Simulation summary

When Cu4AgPd2In3Sn2 (Cm) is calculated with DFT-PBEsol (remark: doubtful: a label or description may not fit the structure that was computed), the Cu4Ag3In3Sn2–Cu4Pd3In3Sn2 mixing energy (R3m endmembers as reference) is -6.484 meV per atom.